{"formula": "Ru4Ni3", "case": "(100) slab, thickness ≈ 8 Å, indexed as {221} in the underlying cubic cell, Ir substituted for the outermost Ru", "xc": "hybrid DFT (HSE06)", "calculated bandgap energy [eV]": 0.0}
{"formula": "TiRhCuSn", "sg": "F-43m, #216", "case": "(1 1 0) face, film thickness 8.8 Å", "xc": "HISS+SOC", "calculated bandgap energy [eV]": 0.0}
{"formula": "CsAlCl4 (cesium tetrachloroaluminate)", "sg": "Pnma, #62", "case": "(1 0 0) face, film thickness 5.8 Å", "xc": "hybrid DFT (HSE06)", "calculated bandgap energy [eV]": 6.9}
{"formula": "Al2PSb", "sg": "R3m, #160", "case": "(11-20) face, film thickness 6.2 Å", "xc": "HSEsol", "calculated bandgap energy [eV]": 0.6}
{"formula": "Ba6PtS5", "sg": "C2/m, #12", "case": "(0 1 0) face, film thickness 6.7 Å", "xc": "HSE12s+SOC", "calculated bandgap energy [eV]": 1.6}
{"formula": "SrBe2N2", "sg": "I4/mcm, #140", "case": "(1 0 0) face, film thickness 11.2 Å", "xc": "revTPSS", "calculated bandgap energy [eV]": 1.8}
{"formula": "W3Al8", "sg": "C2/m, #12", "xc": "DFT (LDA)", "calculated bandgap energy [eV]": 0.0}
{"formula": "MoIr2Al", "sg": "P4/mmm, #123", "case": "(1 1 0) face, film thickness 4.0 Å", "xc": "hybrid DFT (HSE06)", "calculated bandgap energy [eV]": 0.0}
{"formula": "InGa4As5", "sg": "I-4m2, #119", "case": "(1 0 0) face, film thickness 4.1 Å", "xc": "DFT-PBEsol", "calculated bandgap energy [eV]": 1.2, "experimental value": "Ga0.8In0.2As (alloy, F-43m): band gap 1.13 eV (film, 300 K, direct, epitaxial single crystal on (100) GaAs, n = 1e17 to 1e18 cm-3, electroreflectance)"}
{"formula": "InBi (indium bismuthide)", "sg": "Pmmn, #59", "case": "(0 1 0) face, film thickness 14.1 Å", "xc": "HISS+SOC", "calculated bandgap energy [eV]": 0.0}
{"formula": "Hf2TiN", "sg": "Immm", "case": "(100) surface, 11.3 Å film", "xc": "hybrid DFT (HSE06)", "calculated bandgap energy [eV]": 0.0}
{"formula": "Hf4Se5Te3", "sg": "Pm, #6", "case": "ultrathin sheet, layer count 2", "xc": "HSE06+D3(BJ)", "calculated bandgap energy [eV]": 0.5}
{"formula": "WRh", "sg": "P4/mmm, #123", "case": "(1 1 0) face, film thickness 11.6 Å", "xc": "MS-PBEl", "calculated bandgap energy [eV]": 0.0, "experimental value": "bulk WRh (phase not stated): band gap 0 eV (a metal, no gap)"}
{"formula": "Pd5Sn2", "sg": "Ibam, #72", "xc": "hybrid DFT (HSE06)", "calculated bandgap energy [eV]": 0.0}
{"formula": "Sr4TeSeH4", "sg": "P2/m, #10", "xc": "BEEF-vdW", "calculated bandgap energy [eV]": 2.1}
{"formula": "Mo3S5Te", "sg": "Cm", "case": "sheet, 1 layer", "xc": "HISS", "calculated bandgap energy [eV]": 2.2}